crystal; space group; system; method; remark; result
ordered Al₂Se₂.₅S₀.₅; Cm, no. 8; -; HSE06+D3(BJ); -; computed energy gap 2.66 eV
C₇Ta₆Ti; R3̄m, no. 166; -; DFT-LDA; -; N(E) within ~0.4 eV of E_F 0.313 states/eV per atom
ScHfCu; I4mm; (110) surface, 8.9 Å film; r2SCAN+SOC; -; vacuum work function 3.40 eV
N₇Ti₃Zr₄; P1̄, no. 2; neutral V_N defect (next to 6 Zr), 28 atoms per supercell, pure elements as reference; HSE06 hybrid DFT; doubtful: it includes the strain energy of another functional's geometry; E_f 3.31 eV
O₈SiSn₆; F4̄3m, no. 216; Bi_Sn defect, with 8.33% bismuth; r2SCAN+rVV10; doubtful: the cells may be in different spin or electronic states, so their differences needn't come from the stated change; "total magnetic moment per cell 0.333 μ_B; max. atomic spin moment m_s 0.148 μ_B"
Al₄CN₂O; I4̄2m, no. 121; neutral V_N defect, 40 atoms per supercell, pure elements as reference; r2SCAN+D3(BJ); -; E_f 6.11 eV
(010)-oriented copper(II) molybdate-III surface; -; 4.8 Å thick film; r2SCAN meta-GGA; "not the ground state; doubtful: two programs disagree under PBEsol"; max. atomic spin moment m_s 0.684 μ_B
AsGa₃N₂; P3m1, no. 156; neutral V_N defect (site 3 of 4), 36 atoms per supercell; r2SCAN+SOC; -; N(E) within ~0.4 eV of E_F 0.137 states/eV per atom
GeMg₄Sn₃Sr₂; C222, no. 21; Sb_Sn defect (4-fold site), 1/9 substitution; DFT (PBEsol); -; "unit-cell parameter a 6.677 Å; b-axis lattice constant 6.657 Å; unit-cell parameter c 11.90 Å; average bond length at the dopant site (4 nearest neighbors) 2.815 Å; ΔV_atom/V_atom 0.253 %"
InSn2; -; (001) film, about 7 Å thick; WC; doubtful; N(E) within ~0.2 eV of E_F 0.692 states/eV per atom
Cd₃S₂Te₃Zn₂; Cm, no. 8; neutral Hᵢ defect, 30 atoms per supercell, pure elements as reference; mBEEF; doubtful: it includes the strain energy of another functional's geometry; E_f 1.27 eV
SiP (silicon phosphide); P3̄m1, no. 164; neutral V_P defect, 36 atoms per supercell; DSH; -; computed energy separation between the highest filled and lowest empty states 0.000 eV